Computed values

Compound	Case	Theory	Remark	Log10 of the uptake rate on Mo(110) over that on Si3N4 (250 °C)
bare Mo(110) against amorphous Si₃N₄ having 4.3 NH₂ and 4.3 NH sites per nm²	initial uptake of MoCl5 after the inhibitor 3-hexyne (100 Pa; a full layer wherever it stays), precursor supplied at 10 Pa	transition-state theory on r2SCAN+rVV10 (no better than guessing on published processes)	this method missed its lab check on sticking probabilities; first steps on ideal surfaces, not a film's selectivity; one patch of a glass that a learned potential made; the slab has a lower form; this approach missed its lab check on selectivity; uptake on Mo(110) is rough; uptake on Si3N4 may be too high	0.0